DFT results

SrMg3Al2 (C2/m)
functional: r²SCAN
ρλ product along the least favorable axis: 32.7 ×10⁻¹⁶ Ω m²

UGa₂Br₈ (#12)
functional: r2SCAN+rVV10
theoretical VBM–CBM gap: 1.16 eV

C16H14NPS2 (Pc)
functional: r2SCAN+rVV10 shifted to the HSE06 gap
refractive index extrapolated to infinite wavelength: 1.89
electronic contribution to the dielectric constant: 3.59
real refractive index (589 nm): 1.97
static electronic birefringence: 0.179
birefringence (λ = 589 nm): 0.231
Abbe number Vd: 15

Zn₃RuSc₄ (#123)
functional: r²SCAN
mean atomic volume: 18.0 Å^3/atom

C14H14ClN (P-1)
functional: r2SCAN+rVV10 shifted to the HSE06 gap
refractive index at 589 nm in a direction 12° from the b axis: 1.59
index of refraction at 43° to the a-axis for a wavelength of 589 nm: 1.95
n at 589 nm along the indicatrix axis 40° from the crystallographic c axis: 2.13

Mg2Rh2As (P4/mbm)
functional: r²SCAN
rhodium 4d density of states at the Fermi energy per eV per rhodium atom: 0.59
arsenic 4s density of states at the Fermi energy per eV per arsenic atom: 0.053
arsenic 4p density of states at the Fermi energy per eV per arsenic atom: 0.51

BiInCa (#62)
functional: r2SCAN+rVV10
calcium 3d density of states at the Fermi energy per eV per calcium atom: 0.14
indium 5s density of states at the Fermi energy per eV per indium atom: 0.10
indium 5p density of states at the Fermi energy per eV per indium atom: 0.24
bismuth 6s density of states at the Fermi energy per eV per bismuth atom: 0.031
bismuth 6p density of states at the Fermi energy per eV per bismuth atom: 0.16

Rh₅TiMg₄ (#123)
functional: r²SCAN
shortest Ti–Rh distance: 2.62 Å
shortest Mg–Rh distance: 2.64 Å

ErPdTl (P-62m)
functional: r²SCAN
reflectance dip wavelength: 450 nm
reflectivity at the dip wavelength: 41 %

CrMnZnS₄ (#74)
functional: r²SCAN
unsigned quadrupole coupling constant (QCC) of Mn: 4.27 MHz
highest zero-field quadrupole resonance frequency of the Mn nuclei: 1.22 MHz
principal EFG component Vzz at the Cr site: -0.61 ×10²¹ V/m²
asymmetry parameter η of the Cr EFG tensor: 0.38
unsigned quadrupole coupling constant (QCC) of Cr: 2.23 MHz
highest zero-field quadrupole resonance frequency of the Cr nuclei: 1.14 MHz

CuLaTe₂ (#10)
functional: r2SCAN+rVV10
tellurium 5s band centre (filled states only, valence band top at zero): -10.89 eV
5p orbital population per Te atom (occupied states): 4.6
tellurium 5p band centre (filled states only, valence band top at zero): -2.48 eV

SnRh₄Sr₂Ge₃ (#115)
functional: r²SCAN
theoretical VBM–CBM gap: 0.00 eV

BeZnSe₂ (#26)
functional: r²SCAN
energy offset between the first and second valence bands: 0.07 eV

InAuPdZr (#216)
functional: r²SCAN
compression modulus: 146 GPa

Y6GeP2Se3 (C2/m)
functional: r²SCAN
E_f: -1.91 eV per atom

NdBa₂SbO₆ (#225)
functional: r2SCAN shifted to the HSE06 gap
photon energy hν at the 10 per micron onset of direct absorption: 6.61 eV
α_dir(589 nm): 0.00 per μm
ideal solar cell efficiency η (thickness L = 0.5 μm, direct absorption): 0.0 %